Q: What does MACE-MPA-0 (machine-learned potential) give for hexagonal HfMn (space group P-6m2) (remark: doubtful: it relaxed to a cell whose proportions differ from the given one's by over 8%)?
A: The elastic stiffness coefficient c11 is 122.7 GPa, the elastic stiffness coefficient c12 is 147.4 GPa, the elastic stiffness coefficient c13 is 48.03 GPa, the elastic stiffness coefficient c33 is 139.4 GPa and the elastic stiffness coefficient c44 is 45.72 GPa.